{"compound": "NbV3Ni4", "space_group": "I4mm", "method": "DFT-LDA", "remark": "doubtful: it includes the strain energy of another functional's geometry", "mixing enthalpy with respect to P4/nmm NbNi and P4/nmm VNi [meV atom⁻¹]": 25.20}